{"formula": "am-InGaZnO4", "case": "O atom (bonded to 3 In and 1 Zn; to 2 In and 1 Zn without the defect; 3.29 Å from the defect) at an O vacancy holding one H (charge -1; as H on metal; the missing O was bonded to 2 In and 1 Zn; nearest metals In at 1.9 Å, Zn at 2.2 Å, In at 2.2 Å, Ga at 3.3 Å and Ga at 3.6 Å)", "xc": "r²SCAN", "remark": "not checked against measurements; a learned potential made the glass; it may ionize in a larger cell; metals trap two of the electrons, and in HSE06 such forms are almost never as stable as charge +1; includes a lasting rearrangement of the glass; without the cell's charged background, about 0.2 eV higher per unit of positive charge; with the core hole its sign may differ", "initial-state O 1s binding-energy shift (relative to its element's mean in the defect-free film) [eV]": 0.06, "initial-state O 1s binding-energy shift (relative to the same atom without the defect) [eV]": 0.32}